Simulation summary

r2SCAN+rVV10 gives nissonite (Cu$_{2}$Mg$_{2}$(PO$_{4}$)$_{2}$(OH)$_{2}$·5H$_{2}$O) a nearest neighbours (H–O) of 0.97 Å, a nearest neighbours (P–O) of 1.51 Å, a nearest neighbours (Cu–O) of 1.94 Å and a nearest neighbours (Mg–O) of 2.03 Å.